dissociation of adsorbed Ir(CH₃C(O)CC(CH₃)O)(C₂H₄)₂ into adsorbed Ir(C₂H₄)₂ and adsorbed CH₃C(O)CC(CH₃)O on Ir(211) by harmonic transition-state theory on optB88-vdW//rev-vdW-DF2 (remark: the same calculation in rev-vdW-DF2 missed its lab check on barriers) -> lg(k_fwd/s⁻¹) at 200 °C 10.9, lg(k_fwd/s⁻¹) at 300 °C 11.3, lg(k_fwd/s⁻¹) at 400 °C 11.6, log10 of the reverse reaction rate per site in s⁻¹ at unit coverages and 300 °C 1.6
Rh (Fm-3m), unsupported (110) film with a thickness of 0.4 nm, made, 3 monolayers, 300 K, transport along [1-10], projected onto atomic spheres by r2SCAN meta-GGA (remark: magnetic here, unlike the bulk, perhaps spuriously; functionals differ widely on its moments) -> fraction of the ballistic conductance carried by layer 1 from the top 31.3 %, fraction of the ballistic conductance carried by layer 2 from the top 37.4 %
(010)-oriented monoclinic HfO₂ between two (001)-oriented TiN electrodes with O added at an areal density of 3.7 nm⁻², Ti atom (bonded to 1 O at 1.92 Å, 4 N at 1.94 to 2.13 Å and 1 F at 2.33 Å; bonded to the added F; in the electrode's outer plane) at F on N's site (in the electrode's outer plane) in a stack by r2SCAN ΔSCF (remark: atoms' shifts narrowly missed their lab check; one small model of the interface) -> Ti 2p chemical shift relative to the same atom in the absence of the defect -0.19 eV
amorphous SiO₂ with 4.1 × 10¹⁴ F atoms/cm², etch step (*O)2SiF2 + HF(g) + NH3(g) → (*O)SiF3 + *OH + NH3(g) (HF breaking the Si-O back bond, with NH3 as the proton's relay), Si center, neighbors before reaction F (1.56 Å), F (1.58 Å), O (1.60 Å) and O (1.61 Å), scission of the 1.61 Å bond, 1.45 nm² cell by r2SCAN+rVV10 (remark: a lower adsorbed state, with the proton already passed, may exist; one patch of a glass that a learned potential made; one site of one small amorphous model; the surface is metastable, as it has a lower form) -> zero-point energy correction to the co-adsorption energy of the two reactant molecules 0.16 eV
clean Cu(111), reaction PhSH → SPh* + H* (by S-H scission; PhSH = benzenethiol), 0.88 nm² supercell, gas pressure 10 Pa by transition-state theory on optB88-vdW//r2SCAN+rVV10 (remark: r2SCAN+rVV10 missed its lab check on sticking probabilities) -> Arrhenius activation energy of the reaction from the adsorbed state at 250 °C 0.48 eV, log10 of the forward rate constant from the adsorbed state (s⁻¹) at 250 °C 8.3, log10(k_−1/s⁻¹) for the reverse step at 250 °C 3.4, log10 of the reaction probability per surface collision at 250 °C -0.6
disordered RuO2 layer on Ru(0001), with 3.8 OH per nm² (a model of ruthenium's native oxide) versus amorphous HfO2 with 6.7 OH per nm², initial uptake of tetrakis(dimethylamido)hafnium after the inhibitor (dimethylamino)trimethylsilane (100 Pa; a full layer wherever it stays), p_precursor = 10 Pa by transition-state theory on r2SCAN+rVV10 (no better than guessing on published processes) (remark: this method missed its lab check on sticking probabilities; first steps on ideal surfaces, not a film's selectivity; one patch of a glass that a learned potential made; the limits are for a further step that takes 1 s or no time; this approach missed its lab check on selectivity; uptake on HfO2 is rough; uptake on oxidised Ru is rough) -> lower bound on log₁₀(r_Ru,ox/r_HfO₂) for oxidized Ru at 150 °C -12.2, lower bound on log₁₀(r_Ru,ox/r_HfO₂) for oxidized Ru at 250 °C -9.5, upper limit of log10 of the uptake rate on oxidized Ru over that on HfO₂ at 150 °C 2.1, upper limit of log10 of the uptake rate on oxidized Ru over that on HfO₂ at 250 °C 2.3
clean Si(001)-2×1, reaction SiH4(g) → SiH3* + H* (dissociative adsorption) at the two atoms of one dimer (bare Ge and bare Ge), 2.36 nm² cell by transition-state theory on r2SCAN+rVV10 (remark: this method missed its lab check on barriers) -> log10 of the rate constant in s⁻¹ from the adsorbed state at 800 °C 10.0, log10 of the rate constant in s⁻¹ from the adsorbed state at 1000 °C 10.4
CaTiO₃ (perovskite), (111) film clamped to the lattice of SrRuO3, space group Pc, pseudocubic axes a ≤ b ≤ c by DFT (PBEsol) (remark: the same calculation in PBEsol on the r2SCAN+rVV10 structure missed its lab check) -> aa component of the electronic dielectric tensor 6.05, electronic dielectric constant ε∞ along b 6.05, ε∞ along c 5.83
gaseous SiMe2Cl, name: chlorodimethylsilicon by CCSD(T)//ωB97X-D3(BJ) (remark: not checked against measurements) -> vertical ionization potential 7.87 eV, adiabatic ionization potential 6.73 eV, electron affinity at the fixed neutral geometry 0.80 eV, negative-ion vertical detachment energy 2.24 eV
Sb on B's site beside a vacancy of N in free-standing monolayer h-BN by HSE06 hybrid DFT (remark: such sites, shapes and spins missed their lab check) -> net spin magnetic moment (q = +1) 0.0 μ_B, shortest Sb–N interatomic distance at charge +1 2.00 Å, Bader charge of the Sb atom in charge state +1 1.33 e, net spin magnetic moment (q = 0) 1 μ_B, shortest Sb–N interatomic distance at charge 0 2.09 Å, Bader charge of the Sb atom in charge state 0 1.07 e
Al₇BN₈ (Cm), vanadium atom occupying an aluminum lattice site, alloy with ordered site occupancy, 4b crystallographic site with 4 adjacent nitrogen atoms, 1.90 Å away on average by r2SCAN meta-GGA -> Bader charge on V for defect charge state q = +2 2.01 e, Bader charge on V for defect charge state q = +1 1.87 e, Bader charge on V for defect charge state q = 0 1.66 e, Bader charge on V for defect charge state q = -1 1.35 e, Bader charge on V for defect charge state q = -2 0.92 e
gas-phase reaction Si(NCO)4 + HF → SiF(NCO)3 + HNCO by ωB97M(2)//PBE0-D3(BJ) (remark: not checked against measurements; the barrier from the reactants' complex may be much higher) -> ΔH^‡ at 298 K for one step, referenced to isolated reactants 94.9 kJ/mol
monolayer of MoS2, one impact of a neutral 25 eV Ar atom, incident along the normal, on a line that passes 1.44 Å from S at the top and 1.89 Å from S at the top, slab at 0 K, depths below the host's highest atom, negative above it by r2SCAN molecular dynamics (remark: one trajectory, not a mean) -> slab KE at t = 77.1 fs 5.60 eV, slab KE at t = 155 fs 7.98 eV, slab KE at t = 187.5 fs 6.78 eV, slab KE at t = 199.2 fs 8.09 eV, slab KE at t = 221.5 fs 7.39 eV, slab KE at t = 261.7 fs 7.27 eV
pair of neutral P and Sb atoms in vacuum, lowest state identified, atoms colliding head-on, vs. initial relative kinetic energy by scalar-relativistic CCSD(T) (remark: not checked against measurements) -> distance of closest approach r0 at E = 1000 eV 0.566 Å
surface reaction COOH_ads → CO_ads + OH_ads on RuAl(100), Al termination by optB88-vdW//rev-vdW-DF2 (remark: not checked against measurements) -> surface reaction energy ΔE, each adsorbate in its own cell -0.38 eV
clean TiN(100) slab, F atom (bonded to C) of intact adsorbed CF3COOH, adsorbate coverage of 0.86 per nm² by PBEsol ΔSCF on r2SCAN+rVV10 geometries (remark: its lab check passed, but had no case like this; at best metastable, as a reacted form is lower; the hole is probably overscreened in this small cell) -> BE(F 1s) relative to the Fermi edge with single-line experimental calibration 689.39 eV
gas-phase reaction GeMe(OMe)3 → GeMe(OMe)2 + OMe by a collision-limit estimate on CCSD(T)//PBE0-D3(BJ) (remark: not checked against measurements) -> log10 of an upper bound on the high-pressure rate constant in s⁻¹ at 200 °C -24.8, log10 of an upper bound on the high-pressure rate constant in s⁻¹ at 300 °C -17.1, log10 of an upper bound on the high-pressure rate constant in s⁻¹ at 400 °C -11.7
InGaZnO₄ in the amorphous state, O atom (bonded to 3 In and 1 Ga; to 2 In and 1 Ga without the defect; 2.62 Å from the defect) at an O vacancy holding two H (charge +2; as one H on metal and a hydroxyl; the missing O was bonded to 3 In and 1 Zn; nearest metals In at 2.0 Å, In at 2.3 Å, In at 2.4 Å, Zn at 2.4 Å and Zn at 3.0 Å) by LAK on r2SCAN geometries (remark: such values missed their lab check; a learned potential made the glass) -> oxygen-17 quadrupolar coupling C_Q 2.31 MHz
amorphous indium-zinc oxide (1:3 In:Zn), interstitial H (charge 0; as H on metal; nearest metals Zn at 1.8 Å, Zn at 1.8 Å, Zn at 2.4 Å, Zn at 3.0 Å and Zn at 3.1 Å) by LAK on r2SCAN geometries (remark: not checked against measurements; a learned potential made the glass; the structure isn't a minimum in HSE06; this form is never the stable one in HSE06) -> standard deviation of the complete electron paramagnetic resonance line shape from hyperfine coupling to indium, gallium and hydrogen nuclei 13.1 mT, second-moment width √M2 of the full In, Ga and H ESR hyperfine envelope omitting the nucleus with the largest share of M2 5.3 mT, PR_spin (fraction of cell, ≈150 atoms) 0.058
gas-phase reaction AlCl2(NEtMe) → AlCl2(NHMe) + C2H4 by transition-state theory on CCSD(T)//PBE0-D3(BJ) (remark: not checked against measurements) -> log10 of the first-order rate coefficient at the high-pressure limit, in s⁻¹, at 200 °C -21.8, log10 of the first-order rate coefficient at the high-pressure limit, in s⁻¹, at 300 °C -15.7, log10 of the first-order rate coefficient at the high-pressure limit, in s⁻¹, at 400 °C -11.4
Si-Si bond cleavage in Si(SiH₃)F₂-SiH₃ (a cluster model of silicon) by HF in aqueous solution, extra explicit waters: 3, etchant: 1 M, mechanism: associative by LC-ωPBE-D3(BJ)/SMD//B3LYP-D4 (remark: this method missed its lab check) -> activation free energy at 25 °C (largest rise from the reactants or any earlier minimum) 87.9 kJ/mol, log10 of the per-bond transition state theory rate in s⁻¹ at 25 °C in 1 M etchant -2.6
amorphous multicomponent oxide with In, Ga and Zn cations in a mole ratio of 2:1:3, O vacancy (charge +1; the missing O was bonded to 1 In and 2 Zn; nearest metals Zn at 1.5 Å, In at 2.0 Å, Zn at 2.6 Å, Zn at 3.3 Å and Zn at 3.4 Å) by HSE06 on r2SCAN geometries (remark: not checked against measurements; a learned potential made the glass; it may ionize in a larger cell; this form is never the stable one in HSE06) -> standard deviation of the complete electron paramagnetic resonance line shape from hyperfine coupling to indium, gallium and hydrogen nuclei 237.3 mT, second-moment width √M2 of the full In, Ga and H ESR hyperfine envelope omitting the nucleus with the largest share of M2 15.8 mT, PR_spin (fraction of cell, ≈160 atoms) 0.045
solid Ti(C6H8N)(NMe2)2Cl (C6H8N has SMILES Cc1ccc(C)[n-]1), molecular crystal, space group P21/c, 4 formula units per primitive cell by rev-vdW-DF2 -> average titanium–chlorine bond length 2.324 Å, average titanium–nitrogen bond length 2.028 Å, average titanium–carbon bond length 2.407 Å, closest intermolecular Cl···H contact 2.69 Å, closest intermolecular C···H contact 2.72 Å, closest intermolecular N···H contact 2.68 Å
elementary step cyclo[C(CH₂CH₂)CH(O)CHCHCHCH]* + O* -> cyclo[C(CHCH₂)CH(O)CHCHCHCH]* + OH* on the Ru(10-15) surface by harmonic transition-state theory on optB88-vdW//rev-vdW-DF2 (remark: the same calculation in rev-vdW-DF2 missed its lab check on barriers; a lower path, on which other bonds change too, may exist) -> log10 k_fwd (s⁻¹ per site, unit coverages) at 200 °C -3.9, log10 k_fwd (s⁻¹ per site, unit coverages) at 300 °C -1.0, log10 k_fwd (s⁻¹ per site, unit coverages) at 400 °C 1.1, log10 of the reverse reaction rate per site in s⁻¹ at unit coverages and 300 °C -3.5
amorphous In-Ga-Zn oxide (In:Ga:Zn = 4:1:1), H atom (neighbours In at 1.78 Å (which has 5 O); nearest O at 2.70 and 2.72 Å) at an O vacancy holding one H (charge 0; as H on metal; the missing O was bonded to 2 In, 1 Ga and 1 Zn; nearest metals Zn at 2.0 Å, In at 2.3 Å, In at 2.3 Å, Ga at 2.3 Å and Ga at 3.3 Å) by LAK on r2SCAN geometries (remark: a learned potential made the glass; it may ionize in a larger cell; this form is never the stable one in HSE06) -> atomic s spin population ρs in the PAW sphere 0.006 electrons
gas-phase reaction MoOF4 + cyclo[OSiH2OSiH2] → MoO(OSiH2OSiH2F)F3, second reactant: a molecular model of a siloxane ring of two Si; surface modeled: silica by PBE0-D3(BJ)//ωB97X-D3(BJ) (remark: not checked against measurements) -> enthalpy barrier at 298 K with respect to the free reactants on the singlet potential energy surface -25.9 kJ/mol
H-covered Si(111), reaction Si2H6(g) + H* → SiH3* + SiH4(g) (exchange with a surface group; the molecule's Si atom gives one of its own H atoms to the leaving group, and takes the surface's) at a surface Si atom, 1.15 nm² cell by transition-state theory on r2SCAN+rVV10 (remark: not checked against measurements; a higher saddle may lie on the way) -> base-10 logarithm of the per-site rate (s⁻¹, per free site) of barrier crossing from the gas at 1 Torr and 400 °C -9.4, base-10 logarithm of the per-site rate (s⁻¹, per free site) of barrier crossing from the gas at 1 Torr and 600 °C -6.6, base-10 logarithm of the per-site rate (s⁻¹, per free site) of barrier crossing from the gas at 1 Torr and 800 °C -4.7, base-10 logarithm of the per-site rate (s⁻¹, per free site) of barrier crossing from the gas at 1 Torr and 1000 °C -3.5
TiCpCl3 adsorbed on Si-terminated C54-TiSi2(111) by rev-vdW-DF2 -> ΔZPE_ads 0.01 eV, net charge of the adsorbed species by Bader analysis -0.20 e, work function change upon adsorption at one adsorbate per 1.36 nm² -0.37 eV, highest harmonic wavenumber of the adsorbate 3162 cm^-1
H₃PO₄-mediated Si–N bond breaking with H₃O⁺ participation in the Si(NHSiH₃)₂(OH)-NHSiH₃ cluster model of SiN_x in aqueous media, 3 extra explicit H2O, [preassociated etchant] = 1 M, associative mechanism by r2SCAN-D4/SMD//B3LYP-D4 (remark: this method missed its lab check; the change with temperature is unreliable; ωB97M-V's Si-N barriers are far below those from measured etch rates) -> log10 k (Eyring, per bond, k in s⁻¹, 80 °C, 1 M preassociated etchant) 5.3, log10 k (Eyring, per bond, k in s⁻¹, 160 °C, 1 M preassociated etchant) 4.8
gas-phase ion-pair formation e⁻ + Ca(allyl)2 → Ca(allyl)⁺ + allyl⁻ + e⁻ by ωB97M-V//ωB97X-D3(BJ) (remark: not checked against measurements) -> thermochemical onset at 0 K 7.29 eV
clean W(110), reaction HfI4 → HfI3* + I* at a full inhibitor layer of bis(dimethylamino)dimethylsilane (bound by SiMe2(NMe2)2 → SiC4H12N* + C2H6N*; 1.3 per nm²), 1.48 nm² supercell, gas pressure 10 Pa by transition-state theory on r2SCAN+rVV10 (remark: not checked against measurements; from a constrained structure, not a true saddle; the inhibitors move aside, over an unknown barrier; the rate leaves out the wait in a deeper state, so may be far too fast; the top may be a constrained point on the way into the layer; with estimated vibrations) -> log10 of the frequency factor for reaction of the adsorbed molecule in s⁻¹ at 250 °C 13.3, log10 of the forward rate constant from the adsorbed state (s⁻¹) at 250 °C 3.5
clean Co(0001), ordered monolayer of the alcohol C8H18O (R-OH → RO* + ½ H2, R = octyl), packing density 4.76 molecules/nm², 1 per supercell by rev-vdW-DF2 (remark: this kind of calculation missed its lab check) -> ML thickness (top atom of uncoated substrate to top atom of film, leaving out H) 9.8 Å